According to B3LYP-D4/C-PCM, the third transition state in the aqueous cleavage of the Si-H bond of SiH(GeH3)(OH)-H (a cluster model of SiGe) by F⁻ (3 further explicit waters, etchant at 1 mol/L, associative path; at this point: 2 H transfers) has a Si(central)–H(leaving) bond length of 4.690 Å and an abs(ν_imag) of 1207 1/cm.
At the B3LYP-D4/C-PCM level, the fourth transition state in the aqueous cleavage of the Si-H bond of SiH(NH2)2-H (a cluster model of hydrogen-rich nitride or polysilazane) by HF2⁻ (3 further explicit waters, etchant at 1 mol/L, associative path; at this point: H transfer) shows a Si(central)–H(leaving) bond length of 3.476 Å and an abs(ν_imag) of 822 1/cm.
According to B3LYP-D4/C-PCM, the third transition state in the aqueous oxidation of the Si-H bond of SiF3-H by ClO⁻ (3 further explicit waters, etchant at 1 mol/L, multistep oxidation; at this point: H-O forms, Si-H breaks and O-Cl breaks) has a Si(central)–H(leaving) bond length of 1.578 Å and an abs(ν_imag) of 581 1/cm.
According to ωB97X-D3(BJ), the transition state of the gas-phase insertion SiH2I2 + SiHCl → SiH2ClSiHI2 (singlet path) has a bond-breaking Si···H distance of 1.62 Å, a Mayer bond index of the breaking Si···H bond of 0.53, a forming Si–Si bond length of 2.43 Å, a Mayer bond-order index for the developing Si-Si bond of 0.66, a forming Si–H bond length of 1.79 Å and a MBO of the forming Si–H bond of 0.40.